Computed values

r2SCAN+rVV10 predicts that a Pca2_1 ZrO<sub>2</sub> (101) slab in vacuum (8 cation layers) (c as the polar axis, biaxial strain of +3%, no adsorbates) (remark: not checked against measurements; it may have no barrier to the lower form; only metastable) has a mean QTAIM charge of the cations in cation plane 1 from the surface at the positive end of the polarization of 2.58 e, a mean QTAIM charge of the cations in cation plane 2 from the surface at the positive end of the polarization of 2.67 e, a mean QTAIM charge of the cations in cation plane 3 from the surface at the positive end of the polarization of 2.67 e, a mean QTAIM charge of the cations in cation plane 4 from the surface at the positive end of the polarization of 2.68 e, a mean QTAIM charge of the cations in cation plane 5 from the surface at the positive end of the polarization of 2.69 e and a mean QTAIM charge of the cations in cation plane 6 from the surface at the positive end of the polarization of 2.69 e.
r2SCAN+rVV10 gives a freestanding (111)-oriented film of R3-phase HfO<sub>2</sub> (5 cation layers thick) (orientation given for a 5.1 × 5.1 × 5.1 Å bulk cell, uncapped, face labels follow the film's initial, as-cut polarization) (remark: not checked against measurements; the film left that phase as it relaxed, and what it became depends on the search) a mean QTAIM charge of the cations in cation plane 1 from the surface at the positive end of the polarization of 2.64 e, a mean QTAIM charge of the cations in cation plane 2 from the surface at the positive end of the polarization of 2.66 e, a mean QTAIM charge of the cations in cation plane 3 from the surface at the positive end of the polarization of 2.66 e, a mean QTAIM charge of the cations in cation plane 4 from the surface at the positive end of the polarization of 2.66 e and a mean QTAIM charge of the cations in cation plane 5 from the surface at the positive end of the polarization of 2.64 e.